DFT results

fergusonite LuNbO4 (space group C2/c), cadmium dopant on a lutetium site (Cd_Lu), 1 in 4 / DFT (PBEsol) (remark: doubtful: the moment doesn't fit the electron count, so bands are partly filled on this k-mesh) / total spin moment per cell: 0.821 μB / highest spin moment of any atom: 0.063 μB
Zn2SnSe4 (space group I-42m), antimony dopant on a tin site (Sb_Sn), 1 in 5 / vdW-DF2 / total spin moment per cell: 0.924 μB / highest spin moment of any atom: 0.110 μB
Sr3TiO5 (space group I4/mcm), rubidium dopant on a strontium site (Rb_Sr) (10-fold site), 1 in 12 / BLYP / total spin moment per cell: 1.003 μB / highest spin moment of any atom: 0.206 μB
NbBr2I2 (space group Immm), selenium dopant on an iodine site (Se_I) (site 1 of 2), 1 in 16 / rVV10 / total spin moment per cell: 1 μB / highest spin moment of any atom: 0.331 μB
Cd2HgSeTe2 (space group P3m1), neutral Cd vacancy (next to 4 Se), 36-atom cell / r2SCAN meta-GGA (remark: doubtful: the moment doesn't fit the electron count, so bands are partly filled on this k-mesh) / total spin moment per cell: 0.939 μB / highest spin moment of any atom: 0.128 μB
rhombohedral YOCl, sulfur dopant on a chlorine site (S_Cl), 1 in 8 / r2SCAN+D3(BJ)-ATM / total spin moment per cell: 1 μB
Cs2AgBiCl6 double perovskite (space group Fm-3m), lead dopant on a silver site (Pb_Ag), 1 in 4 / DFT-LDA (remark: doubtful) / total spin moment per cell: 0.001 μB / highest spin moment of any atom: 0.000 μB
Cd3Zn5S5Se3 (space group Pm), bismuth dopant on a zinc site (Bi_Zn) (site 3 of 5), 1 in 10 / DFT-LDA (remark: doubtful: the moment doesn't fit the electron count, so bands are partly filled on this k-mesh) / total spin moment per cell: 0.704 μB / highest spin moment of any atom: 0.481 μB